When WMoSn [I4/mmm] is calculated with DFT-HSE06, the density of electronic states g(E) within roughly 0.2 eV on either side of the Fermi level is 0.224 states/eV per atom.
We ran r²SCAN+rVV10 on YNiCuSi2 [I-4m2] and found that its density of electronic states g(E) within roughly 0.2 eV on either side of the Fermi level is 0.365 states/eV per atom.
We ran OFR2 on PbCdRhIr [F-43m] and found that its density of electronic states g(E) within roughly 0.2 eV on either side of the Fermi level is 0.684 states/eV per atom and its ⟨vF⟩ is 3.516 10⁵ m/s.
We ran WC on ZnCuLaMg [F-43m] (on the lattice of MgScCuZn) and found that its density of electronic states g(E) within roughly 0.2 eV on either side of the Fermi level is 0.328 states/eV per atom and its ⟨vF⟩ is 5.127 10⁵ m/s.
We ran WC on Pt3NbTa [Cmcm] (remark: doubtful) and found that its density of electronic states g(E) within roughly 0.2 eV on either side of the Fermi level is 0.617 states/eV per atom.
When MoZrS4 [Pm] (-1.5% biaxial strain in the (001) plane) is calculated with HSE06+D3(BJ), the density of electronic states g(E) within roughly 0.2 eV on either side of the Fermi level is 0.205 states/eV per atom, the strain energy Es is 6.557 meV per atom and the mean in-plane stress σ∥ (positive = tensile) is -3.775 GPa.
When PbSnGe2Te6 [P312] (+1% biaxial strain in the (0001) plane) is calculated with r²SCAN+SOC, the density of electronic states g(E) within roughly 0.2 eV on either side of the Fermi level is 0.297 states/eV per atom.
We ran SCAN on Cu3Au-type Ir3Nb (+1% uniaxial strain along [111]) and found that its density of electronic states g(E) within roughly 0.2 eV on either side of the Fermi level is 0.335 states/eV per atom, its ⟨vF⟩ is 6.542 10⁵ m/s, its strain energy Es is 2.961 meV per atom and its σ (uniaxial, tension positive) is 6.679 GPa.
Experiment gives Fe3Ga (Fm-3m) an ordered moment of 2.18 μB (for Fe, 298 K, site D). We ran DFT-r2SCAN on L12 Fe3Ga [Pm-3m] and found that its density of electronic states g(E) within roughly 0.2 eV on either side of the Fermi level is 0.388 states/eV per atom, its ⟨vF⟩ is 3.610 10⁵ m/s, its spin polarization near the Fermi level is -42.90 % and its max. atomic spin moment ms is 2.586 Bohr magnetons.
We ran DFT-r2SCAN on HfSi4C5 [Cm] (on the lattice of GeSi4C5) and found that its density of electronic states g(E) within roughly 0.2 eV on either side of the Fermi level is 0.243 states/eV per atom.
We ran DFT-r2SCAN on SrMgGa2 [R3m] and found that its density of electronic states g(E) within roughly 0.2 eV on either side of the Fermi level is 0.451 states/eV per atom, its ⟨vF⟩ is 4.789 10⁵ m/s, its directionally averaged bare plasma frequency is 3.623 eV, its ωp (basal plane) is 3.134 eV, its direction-averaged resistivity scaling figure of merit (ρ0λ) is 21.62 10⁻¹⁶ Ω m² and its in-plane ρ0 × λ (⊥ c) is 27.08 10⁻¹⁶ Ω m².
We ran SCAN on β-Sn [I41/amd] (-1% uniaxial strain along [001]) and found that its density of electronic states g(E) within roughly 0.2 eV on either side of the Fermi level is 0.450 states/eV per atom, its ⟨vF⟩ is 13.44 10⁵ m/s, its strain energy Es is 0.669 meV per atom and its σ (uniaxial, tension positive) is -0.847 GPa.
When AlAg6In [P-6m2] is calculated with DFT (LDA), the density of electronic states g(E) within roughly 0.2 eV on either side of the Fermi level is 0.306 states/eV per atom.
When Fe3Pt3Sb2As [P-6] is calculated with DFT-r2SCAN, the density of electronic states g(E) within roughly 0.2 eV on either side of the Fermi level is 0.638 states/eV per atom, the spin polarization near the Fermi level is -38.76 % and the max. atomic spin moment ms is 2.989 Bohr magnetons.
When CdRuMg2 [Imm2] is calculated with WC, the density of electronic states g(E) within roughly 0.2 eV on either side of the Fermi level is 0.535 states/eV per atom and the ⟨vF⟩ is 4.217 10⁵ m/s.
When Cu5Nb [F-43m] (at 6 GPa) is calculated with PBEsol+SOC, the density of electronic states g(E) within roughly 0.2 eV on either side of the Fermi level is 0.475 states/eV per atom.